Calculated properties

r2SCAN with HSE06 band edges gives antisite vanadium on the Sc sublattice in scheelite-type ScVO$_4$ (I4$_1$/a) a unpaired electrons (charge +2) of 0.00, a unpaired electrons (charge +1) of 1, a unpaired electrons (charge 0) of 2 and a unpaired electrons (charge -1) of 3.